Calculated properties

HgCd7S6Te2 (P3m1) was studied in SevenNet-0 (machine-learned potential) (remark: without LO-TO splitting), where its highest phonon wavenumber at q = 0 (without LO–TO splitting) equals 269 1/cm. Within DFT (r2SCAN), vanadium(III) nitride (VN) (F-43m) (remark: without LO-TO splitting) is found to have a highest phonon wavenumber at q = 0 (without LO–TO splitting) of 532 1/cm.